r²SCAN run on triclinic V13Re2 [P-1] finished: computed Eg = 0.00 eV